Computed values

Compound, Space group, System, Method, Remark, Result, experimental value
Cd3STe2, "Imm2, no. 44", at the lattice parameters of Hg3STe2, EV93, -, hole eff. mass (directional harmonic avg.) 0.282 m0, -
Ba4BiI5, Immm, -, WC, doubtful: the differences between the cells may be largely numerical noise or rounding, hole eff. mass (directional harmonic avg.) 0.546 m0, -
CCl3F3Si, "C2/m, no. 12", 3 GPa, BEEF-vdW, -, hole eff. mass (directional harmonic avg.) 2.376 m0, -
Cs4ZnCdSb2H2, Pm, "+1% uniaxial strain along [001], other dimensions held", PBEsol, doubtful, hole eff. mass (directional harmonic avg.) 0.383 m0, -
C22H18B2, "P21/c, no. 14", 4 GPa, rVV10, -, hole eff. mass (directional harmonic avg.) 2.272 m0, -
C14H14Cl2N2OZn, "P-1, no. 2", -, LDA, doubtful, hole eff. mass (directional harmonic avg.) 1.913 m0, -
SnO, Pca21, "+3% uniaxial strain along [100], other dimensions held", rev-vdW-DF2, -, hole eff. mass (directional harmonic avg.) 1.117 m0; median optical transition energy 4.257 eV; strain energy 1.735 meV atom⁻¹; uniaxial stress σ (positive in tension) 1.193 GPa, -
Pb2HfTiO6, "P4/mmm, no. 123", -, PBEsol, -, hole eff. mass (directional harmonic avg.) 0.426 m0, -
Cu2HgSiS4, "I-42m, no. 121", 4 GPa, r2SCAN, -, hole eff. mass (directional harmonic avg.) 0.473 m0, -
chalcopyrite magnesium silicon phosphide, "I-42d, no. 122", -1.5% [110] uniaxial strain, LAK, -, hole eff. mass (directional harmonic avg.) 0.413 m0, -
Mg2Al2MnS6, C2/m, -, PBEsol, doubtful, hole eff. mass (directional harmonic avg.) 1.328 m0, -
Zn4HfGeO8, "C2/m, no. 12", -, r2SCAN, -, hole eff. mass (directional harmonic avg.) 1.917 m0; median optical transition energy 9.744 eV, -
Zn2LaBiO6, "R-3, no. 148", shear strain of +3.6% between the [11-20] and [1-100] directions, N12, doubtful, hole eff. mass (directional harmonic avg.) 1.709 m0, -
NaCaLuH6, P-6, "+1.6% biaxial strain in the (11-20) plane, other dimensions held", PBEsol, doubtful, hole eff. mass (directional harmonic avg.) 1.240 m0, -
Fr2NiH4, "I4/mmm, no. 139", 1.5 GPa, r²SCAN+rVV10, doubtful, hole eff. mass (directional harmonic avg.) 6.309 m0, -
digallium pentatelluride, "I4/m, no. 87", +3% [100] uniaxial strain, HSE06, doubtful, hole eff. mass (directional harmonic avg.) 0.422 m0, -
CsPo, Pbam, "+3% biaxial strain in the (001) plane, other dimensions held", PBEsol, -, hole eff. mass (directional harmonic avg.) 0.492 m0; strain energy 5.646 meV atom⁻¹; mean in-plane stress (negative in compression) 0.659 GPa, -
BaTiSn2O6, "P4mm, no. 99", -, PBEsol+U, doubtful, hole eff. mass (directional harmonic avg.) 0.812 m0, -
AgNCO, Cm, -, TASK, -, hole eff. mass (directional harmonic avg.) 1.790 m0, -
K5AgO2Se, "P4/mmm, no. 123", at the lattice parameters of K5AgO2Po, r2SCAN, doubtful, hole eff. mass (directional harmonic avg.) 2.417 m0, -
Be8CoIrAl2, "P-4m2, no. 115", +1% [100] uniaxial strain, r2SCAN, -, hole eff. mass (directional harmonic avg.) 0.291 m0; strain energy 1.068 meV atom⁻¹; uniaxial stress σ (positive in tension) 3.823 GPa, -
Al6N2P3As, "Cm, no. 8", -, PBEsol, doubtful: the gap is so narrow that the bands may be inverted, hole eff. mass (directional harmonic avg.) 0.334 m0, -
red lead, "Pbam, no. 55", -1% (001) biaxial strain, r2SCAN, -, hole eff. mass (directional harmonic avg.) 0.502 m0; strain energy 0.923 meV atom⁻¹; mean in-plane stress (negative in compression) -0.893 GPa, -
AgAlGeO4, "I-4, no. 82", -2.4% (001) biaxial strain, PBEsol, -, hole eff. mass (directional harmonic avg.) 2.798 m0; strain energy 4.414 meV atom⁻¹; mean in-plane stress (negative in compression) -1.967 GPa, -
Ba2SeH2, "I4/mmm, no. 139", +0.8% [100] uniaxial strain, WC, doubtful, hole eff. mass (directional harmonic avg.) 2.201 m0, -
tellurium, "P41, no. 76", -, TASK, -, hole eff. mass (directional harmonic avg.) 0.362 m0, Te (P3121): hole mass = 0.19 m_e
GaSCl, "Amm2, no. 38", -, r²SCAN+D3(BJ), -, hole eff. mass (directional harmonic avg.) 1.637 m0, -
NaLaIn2I6, R3, -3% uniaxial strain along [0001], r2SCAN, -, hole eff. mass (directional harmonic avg.) 1.587 m0; strain energy 1.021 meV atom⁻¹; uniaxial stress σ (positive in tension) -0.237 GPa, -
MgCdZn4Se6, "P3m1, no. 156", -, WC, -, hole eff. mass (directional harmonic avg.) 0.384 m0, -
TlVF8, Amm2, -, r2SCAN, doubtful, hole eff. mass (directional harmonic avg.) 0.878 m0, -
ZrTeSe4, "C2/m, no. 12", -3% (100) biaxial strain, r²SCAN+D3(BJ), -, hole eff. mass (directional harmonic avg.) 0.190 m0; strain energy 19.60 meV atom⁻¹; mean in-plane stress (negative in compression) -4.040 GPa, -
tin(IV) fluoride, "C2/c, no. 15", -, PBEsol+D3(BJ), -, hole eff. mass (directional harmonic avg.) 1.473 m0, -